SG4 gives Hf2PtGa2 (100) (C2/m, no. 12) (9.0 Å slab) a work function of 4.13 eV. HSE12 predicts that the (101) surface of Zr4CoPd (P4/mcc) (4.1 Å film) (remark: doubtful: it includes the strain energy of another functional's geometry) has a surface energy of 1.77 J/m2. GGA-PBEsol gives the (110) surface of SrLaCoH6 (F-43m) (7.7 Å film) (remark: doubtful) a magnetic moment of 0.11 μB/atom. optPBE-vdW gives the (100) surface of PbTe3 (P4/nmm) (11.2 Å film) a density of states within about 0.2 eV of the Fermi level of 0.360 states/eV per atom.